Calculations on the point defect Ag_Bi in rhombohedral bismuth telluride with DD-RSH-CAM + a hydrogenic model with r2SCAN's band mass (remark: spin-orbit coupling matters here, and is left out; less sure for a partly filled d or f shell; this method missed its lab check) yield a transition level above valence band (0/-1) of 0.00 eV, a transition level below conduction band (0/-1) of 0.70 eV, a transition level above valence band (-1/-2) of 0.00 eV and a transition level below conduction band (-1/-2) of 0.70 eV.

Calculations on Ca_Ga–V_O in beta-gallium oxide (C2/m, #12) (4 O around the Ga site (mean 1.84 Å) and 3 Ga around the O site (mean 1.91 Å), M = 2 μ_B for charge +3, 1 μ_B for charge +2) with DD-r2SCAN yield a transition level above valence band (+3/+2) of 1.10 eV and a transition level below conduction band (+3/+2) of 4.44 eV.

Calculations on N on O's site in anatase TiO2 (I41/amd) (net spin 2 μB at charge +3 and 1 μB at charge +2, in a metastable form at charge +3) with HSE06 hybrid DFT (remark: one charge is never the lowest (negative U)) yield a transition level above valence band (+3/+2) of 1.30 eV and a transition level below conduction band (+3/+2) of 2.37 eV.

Calculations on Be on B's site next to a vacancy of B in BN (F-43m) (in its lowest form at each charge) with DD-r2SCAN (remark: the spin is unsure; the pair may not be bound; not checked against measurements) yield a transition level above valence band (0/-1) of 1.38 eV, a pressure coefficient of the transition level's height above the valence band (0/-1) of -6 meV/GPa and a pressure coefficient of the transition level's depth below the conduction band (0/-1) of 10 meV/GPa.

Calculations on the point defect C_Mg in MgZnSe₂ (P4̄m2, #115) (ordered alloy) with HSE06 hybrid DFT (remark: a charge may not be stable; the host's gap may be too narrow) yield a transition level above valence band (+1/0) of 1.71 eV, a transition level below conduction band (+1/0) of 1.23 eV, a transition level above valence band (0/-1) of 1.82 eV and a transition level below conduction band (0/-1) of 1.12 eV.

Calculations on interstitial Cr in GaAl7N8 (Cm) (an ordered alloy) with DD-RSH-CAM (remark: a lower state may be missing; less sure for a partly filled d or f shell; this method missed its lab check) yield a transition level above valence band (0/-1) of 5.38 eV and a transition level below conduction band (0/-1) of 0.61 eV.

Calculations on the point defect Bi_B in cubic boron arsenide (spin magnetic moments of 0 and 1 μB in charge states +2 and +1, respectively) with HSE06 hybrid DFT yield a transition level above valence band (+2/+1) of 0.63 eV and a transition level below conduction band (+2/+1) of 1.19 eV.

With r2SCAN with HSE06 band edges, we obtain for the point defect Ca_Nb in ferroelectric lithium niobate (R3c, #161) (remark: the host's gap is unsure; the carriers probably lie mostly on the host's atoms) a transition level above valence band (+1/-3) of 1.58 eV and a transition level below conduction band (+1/-3) of 3.45 eV.

With HSE06 hybrid DFT, we obtain for the point defect Os_Sn in rutile tin dioxide (spin-polarized, total moment 2 μB at charge state +2 and 3 μB at charge state +1, not the lowest-energy structure but a metastable one at charge state +2) a transition level above valence band (+2/+1) of 0.79 eV and a transition level below conduction band (+2/+1) of 2.07 eV.

With rev-vdW-DF2, we obtain for Nb on Pt's site in free-standing monolayer 1T-PtS2 (remark: such values missed their lab check) a transition level above valence band (+1/0) of 0.89 eV, a transition level below conduction band (+1/0) of 0.87 eV and a transition level relative to the vacuum level (+1/0) of -5.67 eV.

Calculations on Mg_Ga–V_Ga in zinc-blende gallium phosphide (ground-state configuration in each charge state) with HSE06 hybrid DFT (remark: the pair may not be bound; not checked against measurements) yield a transition level above valence band (-2/-3) of 1.36 eV, a pressure coefficient of the transition level's height above the valence band (-2/-3) of 47 meV/GPa and a pressure coefficient of the transition level's depth below the conduction band (-2/-3) of -67 meV/GPa.

Calculations on Au_Si–Liᵢ in silicon-I (spin magnetic moments of 2 and 1 μB in charge states 0 and -1, respectively) with r2SCAN meta-GGA (remark: the spin is unsure; this method missed its lab check) yield a transition level above valence band (0/-1) of 0.55 eV and a transition level below conduction band (0/-1) of 0.22 eV.

With DD-PBE0 on r2SCAN geometries, we obtain for an added Co atom in a-Nb₂O₅ (averaged over cells with only the lowest-energy site of each counted) (remark: not checked against measurements; a learned potential made the glass) a transition level above valence band (+3/+2) of 1.78 eV.

Calculations on the point defect Co_B in Al₇BN₈ (Cm, #8) (ordered alloy) with r2SCAN with HSE06 band edges (remark: less sure for a partly filled d or f shell; a charge may not be stable; the host's gap may be too narrow; this method missed its lab check) yield a transition level above valence band (+2/+1) of 0.27 eV and a transition level below conduction band (+2/+1) of 4.82 eV.

With r2SCAN+rVV10, we obtain for a neighbouring pair of C_S substitutions in the same S sublayer of a free-standing 2H-WS₂ monolayer (remark: such values missed their lab check) a transition level above valence band (-1/-2) of 2.34 eV, a transition level below conduction band (-1/-2) of -0.37 eV and a transition level relative to the vacuum level (-1/-2) of -3.61 eV.

With HSE06 hybrid DFT, we obtain for the point defect Be_Ce in ceria (CeO₂) (remark: r2SCAN misplaces the host's 4f levels; the host's gap may be too narrow) a transition level above valence band (+2/-2) of 1.83 eV and a transition level below conduction band (+2/-2) of 1.80 eV.